Computed values

At the SevenNet-0 (machine-learned potential) level, the titanium hafnium carbide TiHfC$_{2}$ (space group No. 160) shows a softest optical mode frequency at q = 0 (negative if unstable) of 104.5 cm⁻¹.

According to MACE-MPA-0 (machine-learned potential), the scandium indium gallium nitride Sc$_{4}$InGaN$_{6}$ (space group No. 6) has a volume per atom of 11 Å^3/atom.